| formula | symmetry | system | theory | result |
|---|---|---|---|---|
| wurtsalt ZnZrN2 | - | +1.5% equibiaxial strain in (0001) | PET-MAD-S 1.6 (machine-learned potential) | mean atomic volume 12.5 Å3/atom |
| Sc5Ga3N8 | Pmmm | - | PET-OMAD-S (machine-learned potential) | mean atomic volume 10.6 Å3/atom |
| MgLu2Al7 | P-4m2 | - | DFT (PBEsol) | wavenumber of the lowest-lying optical phonon at the Brillouin zone centre (negative if imaginary) 41.88 cm-1 |
| RbK2Cu3AsP | R3m | - | HSE06 hybrid DFT | calculated bandgap 2.08 eV |